DFT results

crystal  system  functional  remark  result
AlCl3 on Ge(110) terminated by one H atom per surface Ge atom  not dissociated, surface concentration 0.74E14 cm-2  r²SCAN+rVV10  -  shortest Al_ads–H_surf bond distance 1.83 Å; maximum change in Al–Cl bond length upon adsorption 0.033 Å
AlMe2Cl adsorbed on Si0.5Ge0.5(100)-(2×1), with one H on each dimer atom  not dissociated, surface concentration 0.82E14 cm-2  r²SCAN+rVV10  one random arrangement of the alloy  shortest Al_ads–H_surf bond distance 1.90 Å; maximum change in Al–Cl bond length upon adsorption 0.043 Å; maximum change in Al–C bond length upon adsorption 0.013 Å